Calculated properties

[HSE06] NpMg3N4 (I4/mmm): theoretical Eg (direct) = 2.43 eV
[HSE06] BaNdNpO6 (P-31c) (remark: 4f levels left out): theoretical Eg (direct) = 3.21 eV, theoretical band-gap energy (incl. SOC) = 2.84 eV, theoretical smallest same-k valence-to-conduction gap with SOC = 2.84 eV
[HSE06] CuK2Sb (Cmcm): theoretical Eg (direct) = 1.97 eV, theoretical band-gap energy (incl. SOC) = 1.75 eV, theoretical smallest same-k valence-to-conduction gap with SOC = 1.96 eV
[HSE06] Sn2GaInS5 (Cmc21): theoretical Eg (direct) = 1.65 eV, theoretical band-gap energy (incl. SOC) = 1.18 eV, theoretical smallest same-k valence-to-conduction gap with SOC = 1.63 eV
[HSE06] Ta2Ca2O7 (Fd-3m): theoretical Eg (direct) = 3.79 eV, theoretical band-gap energy (incl. SOC) = 3.75 eV, theoretical smallest same-k valence-to-conduction gap with SOC = 3.75 eV
[r²SCAN] KCsTeF6 (P3): theoretical Eg (direct) = 5.39 eV, theoretical band-gap energy (incl. SOC) = 5.13 eV
[HSE06] Ca2NAt (R-3m): theoretical Eg (direct) = 2.51 eV, theoretical band-gap energy (incl. SOC) = 1.49 eV, theoretical smallest same-k valence-to-conduction gap with SOC = 1.49 eV
[HSE06] WSr4N4Cl2 (P21/m): theoretical Eg (direct) = 3.22 eV, theoretical band-gap energy (incl. SOC) = 3.22 eV, theoretical smallest same-k valence-to-conduction gap with SOC = 3.22 eV
[HSE06] NpEuO4 (R-3m): theoretical Eg (direct) = 2.24 eV
[HSE06] Sr2Co2O5 (P4/mmm): theoretical Eg (direct) = 2.53 eV
[r2SCAN+U] CeNa2CsBr6 (R3): theoretical Eg (direct) = 2.14 eV
[HSE06] TiCoNaSe3 (P21/m): theoretical Eg (direct) = 0.96 eV
[HSE06] C18H32N4O4 (P-1): theoretical Eg (direct) = 6.07 eV, theoretical band-gap energy (incl. SOC) = 5.98 eV
[HSE06] VRb2Se2S (C2/m): theoretical Eg (direct) = 2.16 eV, theoretical band-gap energy (incl. SOC) = 2.00 eV
[r²SCAN] Fe4CaSi6 (I-42m): theoretical Eg (direct) = 0.21 eV
[HSE06] Pd2Te3 (Pmmn): theoretical Eg (direct) = 1.08 eV, theoretical band-gap energy (incl. SOC) = 0.54 eV, theoretical smallest same-k valence-to-conduction gap with SOC = 1.10 eV
[HSE06] GaLiPo2 (I-42d): theoretical Eg (direct) = 1.39 eV, theoretical band-gap energy (incl. SOC) = 0.51 eV, theoretical smallest same-k valence-to-conduction gap with SOC = 0.51 eV
[HSE06] C12H23NO4 (Cc): theoretical Eg (direct) = 6.73 eV, theoretical band-gap energy (incl. SOC) = 6.72 eV
[GW (G0W0 from r2SCAN)] Y2SrSi3O10 (P-1): theoretical Eg (direct) = 8.12 eV, Z(VBM) = 0.80, quasi-particle pole strength at the conduction band bottom = 0.86, theoretical band-gap energy (incl. SOC) = 8.02 eV, theoretical smallest same-k valence-to-conduction gap with SOC = 8.12 eV
[HSE06] AgNaF3 (P21/c): theoretical Eg (direct) = 2.71 eV
[HSE06] HfNi2GeO6 (R3): theoretical Eg (direct) = 5.13 eV, theoretical band-gap energy (incl. SOC) = 5.05 eV
[HSE06] Fe2Cs7O8 (P21/c): theoretical Eg (direct) = 1.56 eV
[r2SCAN+U] Na3GdMn3O15As3 (P63/m): theoretical Eg (direct) = 1.65 eV
[HSE06] CHF2KO4S2 (P21/c): theoretical Eg (direct) = 6.71 eV, theoretical band-gap energy (incl. SOC) = 6.69 eV
[HSE06] C7H7NO3 (P-1): theoretical Eg (direct) = 3.46 eV, theoretical band-gap energy (incl. SOC) = 3.42 eV
[HSE06] C11H19Cl2NO3RuS2 (P-1): theoretical Eg (direct) = 2.24 eV, theoretical band-gap energy (incl. SOC) = 2.17 eV
[HSE06] CeS2Cl2 (C2/m): theoretical Eg (direct) = 1.63 eV, theoretical band-gap energy (incl. SOC) = 1.50 eV
[r²SCAN] TbLi2SbS4 (P2/m) (remark: 4f levels left out): theoretical Eg (direct) = 2.10 eV, theoretical band-gap energy (incl. SOC) = 1.64 eV, theoretical smallest same-k valence-to-conduction gap with SOC = 2.05 eV
[HSE06] PuCdLiO5 (C2/c): theoretical Eg (direct) = 2.81 eV
[HSE06] Tm2(C2O4)3·6H2O (P-1) (remark: 4f levels left out): theoretical Eg (direct) = 5.28 eV
[HSE06] CuP3O8 (C2/m): theoretical Eg (direct) = 4.31 eV, theoretical band-gap energy (incl. SOC) = 4.10 eV
[r2SCAN+rVV10] CaAl2N8H16 (Pc): theoretical Eg (direct) = 3.72 eV